Pb2SSe [P4/mmm] by r²SCAN -> density 7.754 g cm⁻³, avg. NN distance rNN 3.038 angstrom, lattice parameter along the a axis 4.296 angstrom, unit-cell parameter c 6.096 angstrom, min. NN distance for Pb 3.038 angstrom
SrAu2Se4 [I41/a] by DFT-LDA -> density 7.815 g cm⁻³, avg. NN distance rNN 2.545 angstrom, lattice parameter along the a axis 7.363 angstrom, unit-cell parameter c 12.50 angstrom, mean distance d_avg of the 2 nearest atoms from the Se site 2.462 angstrom